MEAM (force field) run on 6H-carborundum, relaxed from P63mc (remark: doubtful: it includes the strain energy of another functional's geometry) finished: energy relative to the R3m phase = -570.6 meV/atom
MACE-MPA-0 (machine-learned potential) run on zinc monosulfide (P6_3/mmc, no. 194) finished: energy relative to the R3m phase = 318.5 meV/atom
MACE-MPA-0 (machine-learned potential) run on strontium titanium trioxide (P4mm, no. 99) finished: energy relative to the R3m phase = 0.53 meV/atom
MACE-MPA-0 (machine-learned potential) run on BiP (P63mc) finished: energy relative to the R3m phase = 124.7 meV/atom
DFT-PBEsol run on bismuth antimonide (P6_3mc, no. 186) finished: energy relative to the R3m phase = 175.3 meV/atom
BLYP run on CaBi2O4 (Imma) (remark: doubtful: it includes the strain energy of another functional's geometry) finished: energy relative to the R3m phase = -25.44 meV/atom
DFT (r2SCAN) run on tin monocarbide (P6_3mc, no. 186), P63mc (form 1) before relaxation finished: energy relative to the R3m phase = -1.40 meV/atom
PBE+U+D3(BJ) run on delafossite copper aluminum dioxide (R-3m, no. 166) (remark: doubtful: it includes the strain energy of another functional's geometry) finished: energy relative to the R3m phase = -423.1 meV/atom
DFT (LDA) run on monoclinic indium(II) selenide (remark: doubtful: it includes the strain energy of another functional's geometry) finished: energy relative to the R3m phase = 3.15 meV/atom
DFT (LDA) run on MgAl2O4 (Cmcm) (remark: doubtful: it includes the strain energy of another functional's geometry) finished: energy relative to the R3m phase = 0.78 meV/atom
PW91 run on germanium(II) telluride (F-43m, no. 216) finished: energy relative to the R3m phase = 253.7 meV/atom
AM05 run on B1 germanium carbide (remark: doubtful: it includes the strain energy of another functional's geometry) finished: energy relative to the R3m phase = 787.9 meV/atom
DFT (r2SCAN) run on 2H-tungsten(IV) sulfide (P6_3/mmc, no. 194) (remark: doubtful: it includes the strain energy of another functional's geometry) finished: energy relative to the R3m phase = -1.35 meV/atom
MACE-MPA-0 (machine-learned potential) run on tetragonal perovskite lead(II) titanate finished: energy relative to the R3m phase = -24.45 meV/atom
DFT-PBEsol run on SiSn (F-43m) finished: energy relative to the R3m phase = -8.00 meV/atom
DFT-PBE run on rhombohedral perovskite potassium metaniobate, initial space group Cc finished: energy relative to the R3m phase = -0.06 meV/atom
PET-OMAD-S (machine-learned potential) run on As1 Cu1 Se2 (I-42d, no. 122) finished: energy relative to the R3m phase = -13.35 meV/atom